Simulation summary

| Compound | Symmetry | Case | Method | Result |
|---|---|---|---|---|
| AlGaIn2P4 | R3m, rhombohedral | -1.2% [11-20] uniaxial strain | DFT (PBE) | average volume per atom 23.4 A^3/atom |
| Ta2Nb4C3 | Cm | - | DFT-LDA | density of states within about 0.2 eV of the Fermi energy 0.340 states/eV per atom |